{"formula": "Ta2NbSi3C6", "sg": "P3m1, No. 156", "case": "N at the C position (site 6 of 6), 1/24 substitution", "xc": "HSE06 hybrid DFT", "substitution energy [eV]": -1.26}
{"formula": "LaScAu4In2", "sg": "R-3m, No. 166", "case": "Pd at the Au position (14-fold site), 1/16 substitution", "xc": "PET-OMat-S (machine-learned potential)", "substitution energy [eV]": -0.26}
{"formula": "Cu4ZnAl3", "sg": "Pmma, No. 51", "case": "Sn at the Al position (site 1 of 3), 1/12 substitution", "xc": "r2SCAN meta-GGA", "remark": "doubtful", "substitution energy [eV]": 1.60}
{"formula": "MnGa5", "sg": "I4/mcm, No. 140", "case": "In at the Ga position (9-fold site), 1/20 substitution", "xc": "MACE-MPA-0 (machine-learned potential)", "substitution energy [eV]": 0.42}
{"formula": "ordered W1.5Mo0.5CuAl5", "sg": "P4/mmm, No. 123", "case": "Pb at the Al position (next to 6 Al, 2 Cu, 1 Mo and 3 W), 1/20 substitution", "xc": "optB88-vdW", "remark": "doubtful: it includes the strain energy of another functional's geometry", "substitution energy [eV]": 2.80}
{"formula": "TiSn2Pt2Se10", "sg": "P3m1, No. 156", "case": "Sb at the Pt position (site 1 of 2), 1/6 substitution", "xc": "r2SCAN+rVV10", "substitution energy [eV]": 0.89}
{"formula": "In4N3P", "sg": "Pm, No. 6", "case": "S at the N position (site 2 of 3), 1/12 substitution", "xc": "DFT-LDA", "remark": "doubtful: it includes the strain energy of another functional's geometry", "substitution energy [eV]": -0.34}
{"formula": "2H-NbSe2", "sg": "P63/mmc", "case": "Al substituting for Nb, 1 in 8", "xc": "HSE06+D3(BJ)", "remark": "doubtful: it includes the strain energy of another functional's geometry", "substitution energy [eV]": 1.96}